Simulation summary

When Rh3Pt (space group I4/mmm) is calculated with TM, the volume is 14.0 Å³/atom.

We ran PBEsol+D3 on Na2SrSnI6 (space group R3) and found that its volume is 38.4 Å³/atom.